Simulation summary

zinc-blende gallium arsenide [F-43m], vacancy–C defect pair (VAs–CAs), charge +1, spin 1/2, about Cs symmetry, nucleus: As with 4 Ga at 2.45 to 2.48 Å, 2.45 Å from the atom with the most spin, mean of 2 alike
functional: PBEsol on HSE06 geometries
remark: this charge is never the stable one; the isotropic part lacks core polarization; in a test radical the isotropic part was over 25% off the all-electron value
⁷⁵As isotropic hyperfine coupling constant a_iso: 14.5 MHz
b(⁷⁵As) (anisotropic hf term, A∥ = a + 2b): 8.32 MHz